First-principles data

Rh6 supported on trimethylsilylated α-cristobalite SiO$_2$(101) with OSiMe3 and OH surface densities of 2.4 and 2.4 nm⁻², respectively was studied in r²SCAN+rVV10 (remark: this method missed its lab check; reactions weren't searched for, so a lower one may exist), where its energy of the configuration with broken surface bonds relative to the lowest-energy intact one equals -0.78 eV. the second intermediate in the aqueous cleavage of the Si-N bond of Si(NH2)(OH)2-NH2 (a cluster model of silicon nitride) by two HF (3 further explicit waters, etchant at 1 mol/L, its parts already together, associative path; at this point: adduct) was studied in B3LYP-D4/C-PCM, where its length of the Si–N bond to the leaving group equals 1.939 angstrom, its Si–F distance to the incoming group equals 1.645 angstrom and its bond angle between the newly attached and departing groups equals 87 °. An O atom (bonded to 2 In and 1 Ga at 1.83 to 2.09 Å) in In-Ga-Zn oxide (amorphous, 2:1:3 metal atomic ratio) (pristine, quenched model 7) was studied in r²SCAN with semicore states (remark: such values missed their lab check; a learned potential made the glass), where its ¹⁷O QCC (C_Q) equals 3.94 MHz. Ag on Zn's site next to a vacancy of Zn in wurtzite ZnO (P63mc) (charge -2, spin 1/2, about Cs symmetry) was studied in DD-PBE0 on HSE06 geometries, where its total spin population on the Ag atoms equals 0.45 electrons, its total spin population on the O atoms equals 0.53 electrons and its total spin population on the Zn atoms equals 0.02 electrons. Within HSE06 on r²SCAN geometries, a Ga atom (bonded to 4 O; 3.57 Å from the defect) at an O vacancy holding one H (charge -1; as H on metal; the missing O was bonded to 1 In and 3 Zn; nearest metals Zn at 1.7 Å, Zn at 1.9 Å, In at 2.0 Å, Zn at 2.1 Å and Zn at 3.3 Å) in In-Ga-Zn oxide (amorphous, 3:1:2 metal atomic ratio) (remark: such values missed their lab check; a learned potential made the glass; it may ionize in a larger cell; metals trap two of the electrons, and in HSE06 such forms are almost never as stable as charge +1) is found to have a ⁷¹Ga NMR quadrupolar coupling parameter C_Q of 16.3 MHz. Within DD-RSH-CAM, Se on O's site in α-Ga2O3 (R-3c) (remark: a further charge may be stable) is found to have a maximum stable charge state, q$_{max}$ of 6 e and a q$_{min}$ (lowest stable charge state) of 0.00 e. the conversion of adsorbed H$_2$O$_2$ to 2 OH adsorbates on acac/Mo(110) at a surface ligand density of 2.3 nm⁻² (1.75 nm² cell, acac: acetylacetonate) was studied in harmonic transition-state theory on r²SCAN+rVV10//rev-vdW-DF2 (remark: the same calculation in rev-vdW-DF2 missed its lab check on clean surfaces' barriers; the layer rearranges into a lower form than its reference; the layer has a lower arrangement that the search missed; no saddle, as the path falls straight to the products; may be too fast, as any rise to the separated fragments isn't counted; a reactant or product has no intact minimum), where its log₁₀(k_−1/s⁻¹), reverse step, per site with θ = 1 for each reacting adsorbate, T = 300 °C equals -31.1. Within DFT (PBEsol), silver at the coincidence-lattice interface of molybdenum (110) with the (0001) face of β-phase Si$_3$N$_4$ (solute coverage 1 atom per 1.05 nm², 15:2 coincidence cell, 19.5° rotation, Si$_3$N$_4$ strained 3.6% and 1.5%) (remark: the same calculation in r2SCAN missed its lab check; an idealized interface, with no sites tried inside the Si3N4; the fracture surfaces are metastable; the parted face has a broken bond, near which the guest sits; includes a transfer of charge that parted faces wouldn't have) is found to have a Rice-Wang ΔW$_{sep}$ per solute, solute retained on the cleaved Si$_3$N$_4$ surface (< 0 embrittling) of -0.71 eV. Ga-on-Al substitutional defect near the amorphous Al$_2$O$_3$/amorphous InGa$_3$Zn$_2$O$_8$ heterointerface (4-coordinated site (all O) in amorphous Al$_2$O$_3$, 0.3 Å away from interface 2) was studied in HSE06 hybrid DFT (remark: one site in one model; involves a charge at which the stack's own anions bond to each other; this method missed its lab check; includes rebonding), where its 1D configuration coordinate offset ΔQ, charge states +2/0 equals 12.1 amu^½ Å. Within r²SCAN+rVV10, the reaction Al* + F* + Htfac(g) → Al(tfac)* + HF(g) (tfac = trifluoroacetylacetonate) at a top Al atom (originally bonded to 5 F) on α-AlF$_3$(01$\bar{1}$2) at its fivefold-coordinated site (1.92 nm² surface cell) (remark: not checked against measurements) is found to have a reaction energy of the ligand's uptake of -1.47 eV. Within DFT (PBEsol), the band of the antisymmetric N-C stretch of CH3 bonded to N (mixed with the rock of CH3 bonded to N; the 3rd highest in wavenumber of 3 such; 2 modes per cell) at the reacting site after the step Ti(NMe2)4 → Ti(NMe2)3* + NMe2* on bare Ru(0001) (1.0 nm² cell) (remark: such values missed their lab check in r2SCAN+rVV10; the product may have lower forms) is found to have a harmonic vibrational frequency (intensity-weighted average) of 1005 cm^-1. Within HSE06 hybrid DFT, niobium interstitial embedded in the layer of an unsupported 2H-WS$_2$ monolayer is found to have a favoured charge state q for E$_F$ in the middle of the gap of 0.00 e, a highest thermodynamically stable charge state of 1 e and a q$_{min}$ (stable charge states) of -1 e. Within DD-PBE0 on HSE06 geometries, Si on La's site in hexagonal La2O3 (P-3m1) (charge 0, spin 1/2, about Cs symmetry, nucleus: La with 7 O at 2.33 to 2.76 Å, 3.86 Å from the atom with the most spin, mean of 2 alike) (remark: hardly checked against measurements for such a metal; this charge is never the stable one; probably depends on the cell's size; the orbital term is left out, and may be large; the isotropic part lacks core polarization) is found to have an A$_{iso}$(¹³⁹La) of 23.9 MHz and an anisotropic ¹³⁹La hyperfine coupling constant b (A∥ = a + 2b) of -0.38 MHz. Y on Hf's site next to interstitial Cu in monoclinic HfO2 (P21/c) (charge -1, spin 1/2, about C1 symmetry, nucleus: Hf with 7 O at 2.08 to 2.27 Å and 1 Cu at 2.70 Å, 2.7 Å from the atom with the most spin) was studied in PBEsol on HSE06 geometries (remark: hardly checked against measurements for such a metal; this charge is never the stable one; the orbital term is left out, and may be large; the isotropic part lacks core polarization), where its Hf-177 isotropic HFCC equals 1.22 MHz and its dipolar ¹⁷⁷Hf hyperfine coupling constant T (A∥ = a$_{iso}$ + 2T) equals 3.69 MHz. NH2 adsorbed on Rh(211) precovered with 1.7 (Cp) per nm² (1.78 nm² cell) was studied in RPBE//rev-vdW-DF2 (remark: the same calculation in rev-vdW-DF2 missed its lab check on clean surfaces; the search may have missed a lower arrangement of the layer; the clean surface's cell may differ in width), where its change in adsorption energy relative to the clean surface (positive = weaker binding) equals 0.10 eV. Within transition-state theory on rev-vdW-DF2//r²SCAN+rVV10, the etch step (*Ge)(*GeH)2Ge(NH2) + HCl(g) → (*Ge)(*GeH)GeCl(NH2) + *GeH2 (HCl breaking the Ge-Ge chain bond) on H-Ge(110) surface with each top Ge atom singly terminated (1.36 nm² surface cell) (remark: r2SCAN+rVV10 missed its lab check on barriers; a higher saddle may lie on the way) is found to have a log10 reaction rate (s⁻¹ per free site, from gas, 1 Torr, 25 °C) of -18.8, a log10 reaction rate (s⁻¹ per free site, from gas, 1 Torr, 250 °C) of -9.6 and a log10 reaction rate (s⁻¹ per free site, from gas, 1 Torr, 600 °C) of -4.5. the aqueous cleavage of the Si-O bond of Si(OH)3-OSiH3 (a cluster model of SiO2) by acid hydrolysis with H3O⁺ (6 further explicit waters, etchant at 1 mol/L, associative path) was studied in r²SCAN-D4/SMD//B3LYP-D4 (remark: this method missed its lab check; the change with temperature is unreliable; probably too high, as the hydronium must stay beside the bond), where its log10 k (Eyring, per bond, k in s⁻¹, 80 °C, 1 M etchant) equals 1.6 and its log10 k (Eyring, per bond, k in s⁻¹, 160 °C, 1 M etchant) equals 1.8. Within r2SCAN meta-GGA, an O atom (bonded to 3 Ga; 3.60 Å from the defect) at an O vacancy (charge 0; the missing O was bonded to 3 Ga; nearest metals Ga at 1.3 Å, Ga at 1.4 Å, Ga at 3.0 Å, Ga at 3.2 Å and Ga at 3.5 Å) in amorphous GaZnO_x (Ga/Zn = 5/1) (remark: such values missed their lab check; a learned potential made the glass; includes a lasting rearrangement of the glass) is found to have a ¹⁷O QCC (C_Q) of 5.10 MHz and a quadrupole asymmetry parameter η of 0.43. single lead adatom on suspended monolayer PtS$_2$ (1T polytype) without defects was studied in RPBE on r²SCAN+rVV10 geometries (remark: not checked against measurements), where its trans-sheet penetration energy barrier measured from the as-landed position equals 3.53 eV. Within RPBE ΔSCF on r²SCAN+rVV10 geometries, a surface Al atom (bonded to 9 Al, and to C of the adsorbate; 0.1 Å above the adsorbate-free surface's top heavy atom) beside the adsorbed product of the step W(CO)6 → W(CO)5* + CO* on bare Al(111) slab (coverage = 0.91/nm2) (remark: its lab check passed, but had no case like this; the product may have lower forms) is found to have a BE(Al 2p3/2) relative to the Fermi edge with single-line experimental calibration of 72.93 eV and a XPS chemical shift of Al 2p3/2 from the substrate component of 0.29 eV. An O atom (bonded to C, and to 2 W of the surface; one of 2 alike) of intact adsorbed CoCp(CO)2 on bare W(110) slab (coverage = 0.88/nm2) was studied in PBEsol ΔSCF on r²SCAN+rVV10 geometries (remark: its lab check passed, but had no case like this; at best metastable, as a reacted form is lower), where its BE(O 1s) relative to the Fermi edge with single-line experimental calibration equals 531.51 eV. Within r²SCAN+rVV10, GaInS$_3$ quintuple layer of α-In$_2$Se$_3$ type (S-In-S-Ga-S from the top) (polar form with its fourfold metal at the bottom, uniform polarization reversal at fixed lattice, starting from fourfold metal below and sixfold above, s = path length over all atoms) (remark: not checked against measurements) is found to have a z of the middle anion minus the mean metal z at s = 2.21 Å of -0.06 angstrom, a z of the middle anion minus the mean metal z at s = 2.55 Å of -0.16 angstrom, a z of the middle anion minus the mean metal z at s = 2.88 Å of -0.27 angstrom, a z of the middle anion minus the mean metal z at s = 3.18 Å of -0.34 angstrom, a z of the middle anion minus the mean metal z at s = 3.51 Å of -0.39 angstrom and a z of the middle anion minus the mean metal z at s = 3.85 Å of -0.42 angstrom. TaHCp2(NH) adsorbed on N-terminated ε-TaN(10-11) was studied in rev-vdW-DF2 (remark: this method missed its lab check), where its formation energy (reference phases: Ta(s), CH$_4$(g), NH$_3$(g), H$_2$(g)) equals 6.04 eV. Within optB88-vdW//rev-vdW-DF2, the reaction CH3CH2CH2* → CH3CHCH2* + H* on Al/Cu-terminated θ-CuAl2(101) (remark: the same calculation in rev-vdW-DF2 missed its lab check) is found to have a barrier height from the adsorbed reactant to the transition state of 1.26 eV. An N atom (bonded to 1 H at 1.03 Å and 3 Si at 1.87 to 1.96 Å; bonded to the added H; 0.9 Å into the 4H-SiC from the interface at the C face (000-1) of 4H-SiC) at interstitial H (charge +1; 0.1 Å into the amorphous SiO2 from the interface at the C face (000-1) of 4H-SiC) in a stack of nitrided SiO$_2$/4H-SiC (polar faces) was studied in r²SCAN ΔSCF on HSE06 geometries (remark: atoms' shifts narrowly missed their lab check; one small model of the interface), where its N 1s BE (vs. 4H-SiC VBM, calibrated to one measured line) equals 399.30 eV. Within r²SCAN+rVV10//rev-vdW-DF2, the reaction H2* → 2 H* on Al-terminated γ-TiAl(110) precovered with 13.9 N per nm² (surface cell area 1.37 nm²) (remark: the same calculation in rev-vdW-DF2 missed its lab check on clean surfaces' barriers; the surface itself rearranges; the layer rearranges into a lower form than its reference; an adsorbed state may be short-lived; the layer has a lower arrangement that the search missed; counts from the reactant's rearranged layer; the top may be too high, as its layer is in a higher form than the reactant's; may include a further rebuilding of the surface; a lower path may have been missed; the slab's lower magnetic state isn't used) is found to have a barrier height from the adsorbed reactant to the transition state of 0.58 eV. Within ωB97M-V/SMD//B3LYP-D4, the aqueous Si(OH)$_2$F-OSiH$_3$ + HF$_2$⁻ reaction (Si–O cleavage, SiO$_2$ cluster model) (1 extra explicit H2O, 1 M etchant, associative mechanism) (remark: this method missed its lab check; with so few waters the separated reactants lie too high, so the etchant seems too reactive) is found to have a free energy of the pre-reaction complex with respect to the isolated reactants at 25 °C of 4.5 kJ/mol, a Gibbs free energy change at 25 °C from the separated reactants to transition state 1 (Si-F bond-forming step) of 18.0 kJ/mol, a ΔG(INT) vs. separated reactants (adduct, 25 °C) of 4.6 kJ/mol, a Gibbs free energy ΔG at 25 °C of the second transition state, in which the Si–O bond breaks and H is transferred, referenced to infinitely separated reactants of 31.7 kJ/mol and a ΔG(separated reactants → product complex) at 25 °C of -17.5 kJ/mol. Within HSE06+rVV10 on r²SCAN+rVV10 geometries, one Pb atom on a free-standing trigonal-prismatic (1H) MoTe$_2$ monolayer lacking one Te atom in the upper face and the Te atom directly beneath it (adatom at its adsorption site, supercell with 61 sheet atoms) is found to have a HOMO energy referenced to vacuum at the atom-bearing face of -4.98 eV and an ε$_{LUMO}$ relative to E$_{vac}$ on the atom's side of -4.05 eV. An O atom (bonded to 1 Ga and 3 Zn; 2.87 Å from the defect) at an O vacancy holding one H (charge -1; as H on metal; the missing O was bonded to 2 Ga and 1 Zn; nearest metals Ga at 1.4 Å, Ga at 2.0 Å, Zn at 2.0 Å, Ga at 3.3 Å and Ga at 3.5 Å) in amorphous Ga-Zn oxide (Ga:Zn = 1:1) was studied in r2SCAN meta-GGA (remark: not checked against measurements; a learned potential made the glass; metals trap two of the electrons; includes a lasting rearrangement of the glass; without the cell's charged background, about 0.2 eV higher per unit of positive charge; with the core hole its sign may differ), where its ΔE$_B$(O 1s, initial state) with respect to the pristine-film O average equals 0.08 eV and its initial-state O 1s core-level shift (CLS) from the same atom's binding energy in the pristine structure equals 0.07 eV. Within DFT (PBEsol), an uncharged 180° domain wall in an SnS-type monolayer of Ge2SSe (Ge and S above, Ge and Se below) (periodic array of walls, two per 6 cells, starting from a row with the metal above) (remark: not checked against measurements; the wall may be at a saddle, and functionals differ widely) is found to have a domain-wall energy per unit length (negative when stripes are favoured) of 43.85 meV/Å and a ratio of the peak polar displacement between domain walls to that of the monodomain layer of 0.78. Within harmonic transition-state theory on RPBE//rev-vdW-DF2, the reaction SiCH3* → CH3* + Si* on Si-terminated HfSi(210) (axes b < c < a) is found to have a log10 k$_{fwd}$ (s⁻¹) at 200 °C of 4.7, a log10 k$_{fwd}$ (s⁻¹) at 300 °C of 6.0, a log10 k$_{fwd}$ (s⁻¹) at 400 °C of 6.9 and a log₁₀(k_−1/s⁻¹), reverse step, per site with θ = 1 for each reacting adsorbate, T = 300 °C of 10.5. Within optB86b-vdW on r²SCAN geometries, Zr migration by the vacancy mechanism in Ta2C (P-3m1) (on Ta's site, paired with a vacancy of Ta) (remark: not checked against measurements) is found to have a solute–vacancy binding energy (positive = attractive) of 0.36 eV.